Relaxed structures from a DFT study of B on Ga's site at the Ga core of the 30° Shockley partial in GaAs (F-43m)

They can include metastable forms and reference structures, such as a clean host or a free molecule. Learned potentials proposed many of the starting structures, and made any amorphous part.

The defect in the perfect supercell (As288BGa287, charge -2), relaxed in r2SCAN:
576
Lattice="20.8284 -19.6372 0 20.8284 19.6372 0 0 0 16.0337" pbc="T T T"
Ga 20.825 -19.636 0.001
As 20.829 -17.182 0
Ga 23.144 -16.361 0.001
As 16.2 -13.917 -0.001
As 23.149 -13.906 -0.001
Ga 18.514 -13.094 0.001
Ga 25.464 -13.085 -0.001
As 11.572 -10.641 0.001
As 18.517 -10.639 0
Ga 13.886 -9.82 0.002
Ga 20.831 -9.817 0.001
As 13.886 -7.365 0.001
As 20.837 -7.362 0
Ga 9.254 -6.547 0.003
Ga 16.201 -6.545 0.002
Ga 23.153 -6.545 0
As 9.256 -4.092 0.001
As 16.2 -4.09 0.001
As 23.145 -4.09 0
As 30.089 -4.093 -0.001
As 37.026 -4.092 0
Ga 4.625 -3.273 0.002
Ga 11.569 -3.272 0.002
Ga 18.514 -3.269 0.002
Ga 25.459 -3.272 0
As 4.627 -0.818 0
As 11.57 -0.817 0.001
As 18.513 -0.814 0.002
As 25.457 -0.818 0
As 39.339 -0.821 0
Ga 6.941 0.002 0.002
Ga 13.883 0.003 0.002
Ga 20.827 0.003 0.002
Ga 27.772 -0.002 0
As 6.943 2.457 0
As 13.884 2.458 0.001
As 20.827 2.457 0.001
As 27.772 2.452 0
Ga 9.255 3.278 0.001
Ga 16.196 3.281 0.004
Ga 23.141 3.274 0.002
Ga 30.089 3.262 0
Ga 37.026 3.264 -0.001
As 9.259 5.733 0
As 16.196 5.737 0.001
As 23.141 5.729 0.001
As 30.087 5.718 0
Ga 11.57 6.55 0.001
Ga 25.455 6.545 0.002
Ga 32.4 6.541 0.002
Ga 18.511 6.551 0.002
As 11.572 9.004 0
As 18.509 9.004 0.001
As 25.454 9 0.001
Ga 20.822 9.82 0.002
Ga 27.769 9.816 0.002
As 20.819 12.274 0.001
As 27.768 12.27 0.001
Ga 23.134 13.092 0.004
As 23.14 15.546 0.001
Ga 18.511 16.365 0.001
Ga 33.55 -6.54 1.928
Ga 19.671 -16.363 2.005
As 19.675 -13.909 2.004
As 26.616 -13.908 2.004
Ga 15.043 -13.096 2.005
Ga 21.989 -13.088 2.005
As 15.045 -10.64 2.004
As 21.993 -10.634 2.003
As 28.931 -10.635 2.003
Ga 10.413 -9.821 2.006
Ga 17.359 -9.819 2.005
Ga 24.309 -9.814 2.002
As 10.412 -7.366 2.006
As 17.361 -7.364 2.005
As 24.328 -7.361 1.995
As 31.245 -7.364 2.004
Ga 12.727 -6.546 2.007
Ga 19.676 -6.543 2.006
Ga 26.652 -6.545 1.987
As 5.783 -4.093 2.005
As 12.728 -4.091 2.005
As 19.672 -4.088 2.006
As 26.62 -4.092 2.001
As 33.559 -4.093 2.004
Ga 8.097 -3.273 2.006
Ga 15.041 -3.271 2.006
Ga 21.987 -3.27 2.006
Ga 28.931 -3.275 2.005
Ga 35.87 -3.274 2.005
As 1.154 -0.819 2.004
As 8.099 -0.818 2.005
As 15.042 -0.816 2.005
As 21.986 -0.816 2.006
As 28.932 -0.823 2.001
As 35.871 -0.821 2.003
Ga 3.468 0 2.006
Ga 10.412 0.003 2.006
Ga 17.354 0.006 2.007
Ga 24.3 0.001 2.006
Ga 31.256 -0.036 1.987
Ga 38.184 -0.001 2.006
As 31.25 2.427 1.995
As 3.471 2.455 2.004
As 10.414 2.458 2.004
As 17.354 2.462 2.006
As 24.299 2.455 2.006
As 38.186 2.453 2.004
Ga 5.785 3.275 2.006
Ga 12.727 3.279 2.006
Ga 19.668 3.278 2.007
Ga 26.614 3.272 2.006
Ga 33.557 3.263 2.002
As 12.726 5.734 2.003
As 19.667 5.732 2.006
As 26.613 5.726 2.006
As 33.558 5.719 2.003
Ga 8.1 6.549 2.006
Ga 21.981 6.548 2.007
Ga 28.929 6.54 2.006
Ga 15.028 6.584 1.99
As 21.98 9.002 2.005
As 28.928 8.995 2.005
As 15.017 9.05 1.97
Ga 10.415 9.821 2.005
Ga 17.341 9.83 1.999
Ga 24.295 9.819 2.007
As 17.302 12.281 1.97
As 24.292 12.273 2.006
Ga 19.631 13.093 1.99
Ga 26.608 13.09 2.007
As 19.665 15.546 2.003
Ga 21.98 16.363 2.006
As 20.829 -17.182 4.009
Ga 23.142 -16.363 4.01
As 16.202 -13.91 4.008
As 23.144 -13.909 4.009
Ga 18.516 -13.09 4.009
Ga 25.458 -13.09 4.01
As 11.573 -10.641 4.009
As 18.519 -10.636 4.008
As 25.46 -10.636 4.008
Ga 13.886 -9.82 4.01
Ga 20.834 -9.816 4.009
Ga 27.774 -9.818 4.009
As 13.888 -7.365 4.009
As 20.841 -7.361 4.006
As 27.779 -7.364 4.008
Ga 9.252 -6.547 4.012
Ga 16.203 -6.545 4.011
Ga 23.159 -6.545 4.003
Ga 30.09 -6.545 4.011
As 9.255 -4.093 4.009
As 16.201 -4.09 4.009
As 23.147 -4.09 4.008
As 30.088 -4.092 4.009
As 37.026 -4.092 4.008
Ga 4.624 -3.274 4.01
Ga 11.569 -3.272 4.011
Ga 18.513 -3.268 4.011
Ga 25.461 -3.274 4.008
Ga 32.401 -3.277 4.011
As 4.626 -0.82 4.009
As 11.57 -0.817 4.009
As 18.512 -0.812 4.011
As 25.461 -0.82 4.008
As 32.404 -0.825 4.008
As 39.342 -0.818 4.009
Ga -0.002 0.001 4.01
Ga 6.94 0 4.01
Ga 13.883 0.005 4.01
Ga 20.827 0.004 4.011
Ga 27.775 -0.002 4.008
Ga 34.716 -0.002 4.009
As 6.942 2.454 4.009
As 13.883 2.46 4.009
As 20.826 2.459 4.011
As 27.773 2.451 4.008
As 34.716 2.451 4.008
Ga 9.255 3.274 4.01
Ga 16.192 3.293 4.006
Ga 23.14 3.275 4.012
Ga 30.092 3.257 4.003
Ga 37.029 3.272 4.009
As 9.256 5.728 4.009
As 23.139 5.729 4.011
As 30.089 5.715 4.006
As 16.187 5.753 3.998
Ga 11.568 6.55 4.01
Ga 25.454 6.545 4.011
Ga 32.401 6.54 4.009
Ga 18.505 6.556 4.008
As 11.571 9.003 4.008
As 18.501 9.01 4.003
As 25.452 9 4.011
Ga 13.881 9.833 4.002
Ga 20.816 9.823 4.008
Ga 27.768 9.814 4.012
As 13.872 12.283 3.969
As 20.801 12.277 3.998
As 27.765 12.27 4.011
Ga 16.185 13.091 4.002
Ga 23.122 13.091 4.006
As 23.137 15.545 4.009
Ga 18.509 16.366 4.01
Ga 19.671 -16.363 6.014
As 19.673 -13.909 6.013
As 26.614 -13.91 6.013
Ga 15.044 -13.092 6.014
Ga 21.987 -13.09 6.015
As 15.046 -10.637 6.013
As 21.989 -10.635 6.013
As 28.929 -10.637 6.013
Ga 17.36 -9.817 6.014
Ga 24.303 -9.818 6.014
As 10.414 -7.367 6.013
As 17.365 -7.363 6.013
As 24.307 -7.363 6.013
As 31.245 -7.365 6.013
Ga 12.728 -6.546 6.015
Ga 19.682 -6.543 6.014
Ga 26.619 -6.545 6.015
Ga 33.556 -6.545 6.014
As 5.782 -4.094 6.013
As 12.728 -4.091 6.013
As 19.674 -4.089 6.013
As 26.617 -4.092 6.013
As 33.559 -4.093 6.013
Ga 8.096 -3.274 6.015
Ga 15.042 -3.27 6.015
Ga 21.988 -3.272 6.014
Ga 28.93 -3.273 6.014
Ga 35.871 -3.272 6.014
As 1.155 -0.819 6.013
As 8.098 -0.819 6.013
As 15.042 -0.814 6.013
As 21.987 -0.817 6.013
As 28.931 -0.82 6.013
As 35.872 -0.819 6.013
Ga 3.469 0 6.014
Ga 10.412 0.001 6.015
Ga 17.352 0.014 6.015
Ga 24.302 -0.001 6.014
Ga 31.245 -0.004 6.015
Ga 38.185 0.001 6.014
As 31.246 2.449 6.013
As 3.471 2.454 6.013
As 10.413 2.455 6.013
As 17.349 2.473 6.014
As 24.301 2.454 6.013
As 38.186 2.455 6.013
Ga 5.784 3.273 6.014
Ga 12.725 3.278 6.014
Ga 19.666 3.282 6.015
Ga 26.616 3.271 6.014
Ga 33.559 3.27 6.014
As 12.726 5.732 6.013
As 19.662 5.737 6.013
As 26.614 5.725 6.013
As 33.559 5.724 6.013
Ga 8.098 6.546 6.014
Ga 28.931 6.535 6.014
Ga 15.036 6.561 6.014
Ga 21.978 6.551 6.015
As 15.033 9.015 6.013
As 21.974 9.005 6.013
As 28.93 8.992 6.013
Ga 10.413 9.819 6.014
Ga 17.348 9.825 6.014
Ga 24.29 9.82 6.015
Ga 31.242 9.815 6.015
As 17.34 12.277 6.013
As 24.28 12.274 6.014
Ga 19.655 13.092 6.014
Ga 26.6 13.089 6.015
As 19.666 15.546 6.013
Ga 21.98 16.364 6.014
As 20.828 -17.182 8.018
Ga 23.142 -16.363 8.019
As 16.202 -13.91 8.018
As 23.144 -13.909 8.018
Ga 18.516 -13.09 8.019
Ga 25.457 -13.09 8.019
As 11.573 -10.641 8.018
As 18.518 -10.636 8.018
As 25.46 -10.636 8.018
Ga 13.887 -9.82 8.019
Ga 20.833 -9.816 8.02
Ga 27.774 -9.818 8.019
As 13.889 -7.365 8.017
As 20.84 -7.362 8.02
As 27.779 -7.364 8.018
Ga 9.253 -6.547 8.018
Ga 16.204 -6.545 8.018
Ga 23.158 -6.545 8.026
Ga 30.09 -6.544 8.018
As 9.256 -4.093 8.018
As 16.201 -4.09 8.017
As 23.146 -4.091 8.018
As 30.087 -4.092 8.017
As 37.026 -4.092 8.018
Ga 4.623 -3.275 8.019
Ga 11.57 -3.272 8.019
Ga 18.514 -3.268 8.018
Ga 25.46 -3.274 8.02
Ga 32.4 -3.277 8.018
As 4.625 -0.82 8.018
As 11.57 -0.817 8.018
As 18.513 -0.812 8.015
As 25.46 -0.82 8.018
As 32.403 -0.825 8.018
As 39.342 -0.818 8.017
Ga -0.002 0.001 8.019
Ga 6.94 0 8.019
Ga 13.884 0.005 8.019
Ga 20.828 0.004 8.018
Ga 27.774 -0.002 8.021
Ga 34.715 -0.002 8.019
As 6.941 2.455 8.018
As 13.883 2.46 8.018
As 20.827 2.458 8.016
As 27.773 2.451 8.018
As 34.716 2.452 8.018
Ga 9.255 3.275 8.019
Ga 16.192 3.294 8.023
Ga 23.141 3.275 8.018
Ga 30.091 3.258 8.026
Ga 37.029 3.273 8.019
As 9.256 5.728 8.018
As 23.14 5.729 8.016
As 30.09 5.716 8.02
As 16.186 5.754 8.029
Ga 25.455 6.545 8.018
Ga 32.401 6.541 8.02
Ga 11.568 6.55 8.019
Ga 18.505 6.556 8.021
As 11.571 9.003 8.017
As 18.5 9.01 8.023
As 25.453 9 8.016
Ga 13.881 9.833 8.026
Ga 20.815 9.824 8.021
Ga 27.769 9.814 8.017
As 20.799 12.277 8.029
As 27.766 12.269 8.015
Ga 16.185 13.091 8.026
Ga 23.121 13.091 8.024
As 23.136 15.545 8.018
Ga 18.509 16.366 8.019
As 13.871 12.284 8.056
Ga 19.671 -16.363 10.023
As 19.674 -13.909 10.022
As 26.615 -13.908 10.022
Ga 15.043 -13.095 10.024
Ga 21.988 -13.088 10.024
As 15.045 -10.64 10.022
As 21.993 -10.634 10.023
As 28.93 -10.635 10.023
Ga 10.414 -9.821 10.023
Ga 17.359 -9.819 10.024
Ga 24.308 -9.815 10.026
As 10.413 -7.366 10.021
As 17.362 -7.364 10.022
As 24.326 -7.361 10.03
As 31.245 -7.364 10.021
Ga 12.728 -6.546 10.022
Ga 19.676 -6.543 10.024
Ga 26.65 -6.545 10.041
As 5.783 -4.093 10.021
As 12.728 -4.092 10.022
As 19.673 -4.088 10.021
As 26.62 -4.092 10.024
As 33.558 -4.093 10.021
Ga 8.097 -3.273 10.023
Ga 15.042 -3.271 10.023
Ga 21.987 -3.271 10.023
Ga 28.931 -3.274 10.023
Ga 35.87 -3.274 10.023
As 1.153 -0.819 10.023
As 8.099 -0.818 10.022
As 15.042 -0.816 10.021
As 21.986 -0.816 10.021
As 28.932 -0.823 10.024
As 35.871 -0.821 10.023
Ga 3.468 0 10.024
Ga 10.412 0.003 10.024
Ga 17.355 0.006 10.021
Ga 24.3 0.001 10.023
Ga 31.255 -0.034 10.041
Ga 38.183 -0.001 10.023
As 31.25 2.428 10.03
As 3.47 2.455 10.023
As 10.414 2.459 10.023
As 17.354 2.462 10.02
As 24.3 2.455 10.021
As 38.186 2.453 10.022
Ga 5.784 3.275 10.023
Ga 12.727 3.28 10.024
Ga 19.669 3.278 10.022
Ga 26.614 3.272 10.023
Ga 33.557 3.264 10.026
As 12.726 5.735 10.023
As 19.667 5.732 10.021
As 26.614 5.726 10.021
As 33.559 5.72 10.023
Ga 8.1 6.549 10.023
Ga 21.982 6.548 10.022
Ga 28.929 6.54 10.023
Ga 15.027 6.584 10.04
As 21.98 9.002 10.021
As 28.928 8.995 10.021
Ga 10.415 9.821 10.023
Ga 17.34 9.831 10.03
Ga 24.295 9.818 10.022
As 24.292 12.273 10.021
Ga 19.63 13.093 10.04
Ga 26.608 13.089 10.022
As 19.664 15.546 10.023
Ga 21.979 16.363 10.024
Ga 33.548 -6.539 10.1
As 15.016 9.051 10.056
As 17.3 12.282 10.057
Ga 20.824 -19.636 12.029
As 20.828 -17.183 12.026
Ga 23.142 -16.361 12.028
As 16.201 -13.916 12.027
As 23.147 -13.907 12.027
Ga 18.514 -13.093 12.028
Ga 25.462 -13.085 12.029
As 11.572 -10.641 12.026
As 18.517 -10.638 12.026
As 25.47 -10.63 12.028
Ga 13.886 -9.82 12.027
Ga 20.832 -9.817 12.028
Ga 27.785 -9.809 12.033
As 13.887 -7.365 12.026
As 20.837 -7.362 12.026
As 27.832 -7.358 12.048
Ga 9.254 -6.547 12.027
Ga 16.201 -6.545 12.027
Ga 23.154 -6.545 12.028
As 9.256 -4.092 12.026
As 16.2 -4.09 12.026
As 23.146 -4.09 12.026
As 30.088 -4.093 12.026
As 37.026 -4.092 12.026
Ga 4.626 -3.273 12.027
Ga 11.57 -3.272 12.027
Ga 18.514 -3.269 12.027
Ga 25.459 -3.272 12.028
As 32.415 -0.878 12.048
As 4.628 -0.818 12.026
As 11.57 -0.817 12.026
As 18.512 -0.814 12.025
As 25.458 -0.818 12.026
As 39.338 -0.821 12.026
Ga 6.941 0.002 12.028
Ga 13.884 0.003 12.027
Ga 20.827 0.003 12.026
Ga 27.772 -0.002 12.028
Ga 34.711 -0.017 12.033
As 34.714 2.44 12.028
As 6.943 2.458 12.026
As 13.884 2.458 12.026
As 20.826 2.457 12.025
As 27.773 2.452 12.026
Ga 9.255 3.278 12.029
Ga 16.196 3.281 12.026
Ga 23.141 3.274 12.026
Ga 30.089 3.262 12.028
Ga 37.026 3.265 12.029
As 9.258 5.733 12.026
As 16.196 5.737 12.026
As 23.14 5.729 12.025
As 30.088 5.718 12.026
Ga 25.455 6.545 12.027
Ga 32.4 6.541 12.027
Ga 11.57 6.55 12.029
Ga 18.511 6.551 12.028
As 11.571 9.004 12.026
As 18.509 9.004 12.025
As 25.454 9 12.025
Ga 20.823 9.82 12.028
Ga 27.769 9.816 12.027
As 20.819 12.274 12.026
As 27.768 12.271 12.025
Ga 23.134 13.092 12.026
As 23.14 15.546 12.026
Ga 18.51 16.365 12.029
Ga 30.167 -6.54 12.064
Ga 32.422 -3.352 12.063
Ga 13.854 9.888 12.078
Ga 16.124 13.099 12.078
As 13.75 12.369 12.254
Ga 19.662 -16.374 14.032
As 19.67 -13.917 14.03
As 26.632 -13.891 14.029
Ga 15.043 -13.095 14.031
Ga 21.985 -13.093 14.032
As 15.044 -10.64 14.03
As 21.99 -10.637 14.03
As 28.975 -10.591 14.029
Ga 10.413 -9.821 14.031
Ga 17.358 -9.819 14.031
Ga 24.306 -9.817 14.031
Ga 31.301 -9.75 14.031
As 10.413 -7.366 14.03
As 17.361 -7.364 14.03
As 24.316 -7.362 14.03
As 31.513 -7.269 14.029
Ga 12.727 -6.546 14.031
Ga 19.676 -6.544 14.031
Ga 26.634 -6.547 14.031
B 33.555 -6.544 14.031
As 33.558 -4.377 14.029
As 5.784 -4.093 14.03
As 12.728 -4.091 14.03
As 19.672 -4.089 14.03
As 26.618 -4.092 14.03
Ga 35.827 -3.351 14.031
Ga 8.098 -3.273 14.031
Ga 15.042 -3.271 14.031
Ga 21.986 -3.271 14.031
Ga 28.931 -3.275 14.031
As 35.844 -0.877 14.029
As 1.158 -0.816 14.03
As 8.099 -0.818 14.03
As 15.042 -0.816 14.03
As 21.985 -0.816 14.03
As 28.931 -0.822 14.03
Ga 3.472 0.006 14.031
Ga 10.412 0.002 14.032
Ga 17.355 0.006 14.032
Ga 24.299 0.001 14.031
Ga 31.251 -0.019 14.031
Ga 38.162 -0.031 14.032
As 31.247 2.438 14.03
As 38.176 2.431 14.03
As 3.477 2.462 14.03
As 10.413 2.456 14.03
As 17.354 2.462 14.031
As 24.299 2.455 14.03
Ga 5.792 3.288 14.032
Ga 12.726 3.276 14.031
Ga 19.669 3.277 14.031
Ga 26.614 3.272 14.031
Ga 33.557 3.265 14.031
As 12.727 5.73 14.03
As 19.669 5.731 14.03
As 26.613 5.726 14.03
As 33.558 5.72 14.03
Ga 21.983 6.547 14.031
Ga 28.929 6.54 14.031
Ga 8.121 6.58 14.032
Ga 15.039 6.551 14.032
As 15.04 9.005 14.03
As 21.982 9.001 14.03
As 28.928 8.995 14.03
Ga 17.352 9.822 14.031
Ga 24.296 9.819 14.031
As 17.352 12.275 14.03
As 24.293 12.273 14.031
Ga 19.665 13.094 14.032
Ga 26.609 13.09 14.032
As 19.67 15.547 14.03
Ga 21.983 16.367 14.031
As 13.751 12.369 15.804
As 25.471 -10.63 16.031
Ga 27.787 -9.808 16.029
As 27.835 -7.357 16.01
Ga 30.169 -6.54 15.998
Ga 32.422 -3.354 15.998
As 32.415 -0.88 16.01
Ga 34.711 -0.018 16.029
As 34.714 2.439 16.031
Ga 13.854 9.888 15.986
Ga 16.125 13.098 15.986
